Computed values

According to r2SCAN with HSE06 band edges, Fe on B's site in Al7BN8 (space group Cm) (an ordered alloy, in the growth that favours it most, with chemical potentials relative to the elements of 0 eV for Fe and -1.72 eV for B) (remark: the host itself is unstable; the chemical potentials are unsure; not checked against measurements) has a formation energy with Fermi level at valence band top (charge +2) of -2.02 eV, a formation energy with Fermi level at valence band top (charge +1) of -1.87 eV, a formation energy with Fermi level at valence band top (charge 0) of -1.14 eV, a formation energy with Fermi level at valence band top (charge -1) of 2.10 eV, a formation energy with Fermi level at valence band top (charge -2) of 7.11 eV and a formation energy with Fermi level at valence band top (charge -3) of 12.20 eV.